Simulation summary

Formula & Space group & Functional & Bulk elastic modulus [GPa] \\
\hline
monoclinic beryllium rhenium nitride (BeReN$_3$) & C2/m, #12 & DFT-r2SCAN & 74 \\
tetragonal FePd$_2$Cu intermetallic & P4/mmm, #123 & DFT-r2SCAN & 178 \\
Co3Se4 & C2/m & DFT-PBEsol & 117 \\
trigonal Y$_6$Co$_{13}$Cu$_5$ intermetallic & P$\bar{3}$m1, #164 & DFT-r2SCAN & 123 \\